wurtzite GaN doped with 8.33% La on the cation sites, (0001) film under 0% biaxial strain, one quasirandom Ga44La4N48 supercell, lowest of the unconstrained polarization-reversal paths found, 48 f.u. reversed; HSE06 on r²SCAN+rVV10 geometries (remark: not checked against measurements); ferroelectric switching barrier 79.6 meV per formula unit
O-substituted wurtzite GaN (anion-site fraction 6.25%) with compensating cation vacancies (cation-site fraction 2.08%), lowest unconstrained ferroelectric switching pathway identified for 48 f.u., Ga47N45O3 supercell, zero external stress; HSE06 on r²SCAN+rVV10 geometries (remark: not checked against measurements); ferroelectric switching barrier 102.7 meV per formula unit